First-principles data

Cs2ZnGeCl6 (Fm-3m)
functional: r2SCAN
remark: doubtful: the cell's symmetry or starting geometry may have kept it from a lower structure
directionally averaged hole effective mass (harmonic mean): 0.664 m0